Calculated properties

crystal & space group & case & method & remark & result \\
\hline
palmierite-type Ba$_{3}$Nb$_{2}$O$_{8}$ & - & barium-site hafnium (HfBa) (4-fold site), substituted fraction x = 1/6 & r2SCAN+D3(BJ) & - & net spin moment of the cell 2 μB; largest spin moment on one atom 0.737 μB \\
(100) YPdAs surface & Pnma, No. 62 & 6.9 Å thick layer & TASK & - & work function 0.89 eV \\
MgCd$_{2}$Zn$_{4}$O$_{7}$ & Cm, No. 8 & neutral cadmium vacancy (VCd) (site 2 of 2), cell size N$_{atoms}$ = 42 & HSE06 hybrid DFT & - & calculated widest gap near the Fermi level 2.211 eV; calculated gap between filled and empty levels 0.000 eV; net spin moment of the cell 2 μB; largest spin moment on one atom 0.128 μB \\
stishovite (SiO2) & P42/mnm & Pt substituting for Si, 1 in 16 & DFT-LDA & doubtful: it includes the strain energy of another functional's geometry & substitution energy 7.34 eV \\